Computed values

r2SCAN+D4 run on BiTeO4 (P1, no. 1), point defect I_Te (3-fold site), 1 out of 8 finished: calculated widest gap near the Fermi level = 1.507 eV, calculated gap between filled and empty levels = 0.000 eV
r2SCAN run on KSbP2O8 (R-3), N substituting for O (4-fold site), 1 in 32 finished: calculated widest gap near the Fermi level = 2.132 eV, calculated gap between filled and empty levels = 0.000 eV